{"compound": "B2 TiCo", "system": "(110) face, slab thickness = 10.5 Å", "method": "r2SCAN", "remark": "doubtful", "average DOS within approximately ±0.2 eV of the Fermi level [states/eV per atom]": 0.604, "spin polarization near the Fermi level [%]": 32.81, "largest atomic spin magnetic moment [Bohr magnetons]": 1.361}